{"compound": "A15 V₃Si", "space_group": "No. 223", "system": "substitutional Cr on the vanadium site, 4.17% Cr", "method": "mBEEF", "remark": "doubtful: the cells may differ in a second way, such as a distortion that only some of them made, so their differences needn't come from the stated change", "density of electronic states g(E) within roughly 0.4 eV on either side of the Fermi level [states/eV per atom]": 1.164}
{"compound": "Sc₄Zr₅", "space_group": "No. 139", "method": "r2SCAN", "unit-cell edge length a [Å]": 9.695, "lattice parameter c [Å]": 4.562, "density [g/cm³]": 4.925, "avg. NN distance rNN [Å]": 3.164, "shortest interatomic distance [Å]": 3.156}
{"compound": "TiNi₇", "space_group": "No. 187", "system": "neutral Ti antisite on the Ni site (site 1 of 3), 24-atom cell, Ni-rich", "method": "PET-OMat-S (machine-learned potential)", "E_form [eV]": -0.66}
{"compound": "NbSn₃S₇Se", "space_group": "No. 156", "system": "substitutional In on the Sn site (site 3 of 3), 1 in 9", "method": "HSE06+D3(BJ)", "ΔE_sub [eV]": 0.90}
{"compound": "Pt₇Cu", "space_group": "No. 225", "system": "substitutional Ge on the Cu site, 1 in 4", "method": "r2SCAN", "density of electronic states g(E) within roughly 0.4 eV on either side of the Fermi level [states/eV per atom]": 1.065}
{"compound": "Ca4Ir", "space_group": "Pm-3m", "system": "Co substituting for Ir, 1 in 8", "method": "PBEsol+DMFT", "largest lasting magnetic moment of any d shell in the paramagnetic regime [μ_B]": 0.556, "largest instantaneous d-shell magnetic moment [μ_B]": 1.263}
{"compound": "Mg₂ZnS₂Se", "space_group": "No. 36", "method": "PET-MAD-S 1.6 (machine-learned potential)", "enthalpy of formation [eV/atom]": -1.39}
{"compound": "NiCl₂", "space_group": "No. 186", "system": "two-dimensional crystal, 1 layer", "method": "HISS", "VBM depth below vacuum [eV]": 8.81}
{"compound": "(110) MgNbPt₂ surface", "space_group": "No. 123", "system": "6.1 Å film", "method": "r2SCAN+SOC", "workfunction [eV]": 4.39}
{"compound": "Zr₃GaO", "space_group": "No. 63", "system": "neutral missing O atom, 30-atom cell", "method": "HSE06", "density of electronic states g(E) within roughly 0.4 eV on either side of the Fermi level [states/eV per atom]": 0.464}
{"compound": "Lu₂VBiO₈", "space_group": "No. 82", "method": "HSE06", "enthalpy of formation [eV/atom]": -2.50}
{"compound": "ordered Mg₀.₂Cd₀.₄Hg₀.₄S", "space_group": "No. 44", "method": "MACE-MPA-0 (machine-learned potential)", "compression modulus [GPa]": 50}
{"compound": "Zr₂TiN", "space_group": "No. 71", "method": "r2SCAN+SOC", "density of electronic states g(E) within roughly 0.4 eV on either side of the Fermi level [states/eV per atom]": 0.680}
{"compound": "ordered Rb₀.₅K₀.₅ScS₂", "space_group": "No. 187", "system": "neutral missing S atom (site 2 of 2), 32-atom cell", "method": "LDA", "remark": "doubtful", "calculated largest energy gap near the Fermi level [eV]": 1.342}
{"compound": "(11-20) KBaSb surface", "space_group": "No. 194", "system": "8.9 Å film", "method": "PBEsol", "γ_surf [J/m^2]": 0.46}
{"compound": "Sr₂Ca₆Ir", "space_group": "No. 225", "system": "substitutional Zr on the Ca site, 1 in 24", "method": "HSE06", "density of electronic states g(E) within roughly 0.4 eV on either side of the Fermi level [states/eV per atom]": 0.773}
{"compound": "InAl₅P₂As₄", "space_group": "No. 1", "system": "neutral Al antisite on the As site (site 1 of 4), 24-atom cell, from the pure elements", "method": "MS0", "remark": "doubtful: it includes the strain energy of another functional's geometry", "E_form [eV]": 3.79}
{"compound": "Y₃ScO₆", "space_group": "No. 36", "system": "substitutional Al on the Sc site, 1 in 4", "method": "r2SCAN", "remark": "doubtful: two programs disagree under PBEsol", "ΔE_sub [eV]": 1.26}
{"compound": "Sc₃InAl₃N₇", "space_group": "No. 8", "system": "substitutional Mg on the Sc site (site 3 of 3), 1 in 9", "method": "r2SCAN", "ΔE_sub [eV]": 3.28}
{"compound": "CoPt₂Ni₂Si₄", "system": "(11-20)-oriented film, about 8 Å thick, with Ru for the outermost Co", "method": "N12", "workfunction [eV]": 4.63}
{"compound": "KRb₅Br₆", "space_group": "No. 8", "method": "DSH", "calculated band gap [eV]": 7.51}
{"compound": "Ta2Mo3CrN6", "space_group": "C2/m", "method": "r2SCAN", "enthalpy of formation [eV/atom]": -0.70}
{"compound": "ZrTi₆Sn₃Si", "space_group": "No. 160", "method": "r2SCAN", "density [g/cm³]": 6.248, "avg. NN distance rNN [Å]": 2.742, "unit-cell edge length a [Å]": 5.647, "lattice parameter c [Å]": 22.02, "avg. distance from Sn to its 10 NNs [Å]": 2.980, "avg. distance from Si to its 10 NNs [Å]": 2.772}
{"compound": "(110) Ba₅Sr₄Mg surface", "space_group": "No. 123", "system": "12.3 Å film", "method": "HSE06", "remark": "doubtful: it includes the strain energy of another functional's geometry", "γ_surf [J/m^2]": 0.33}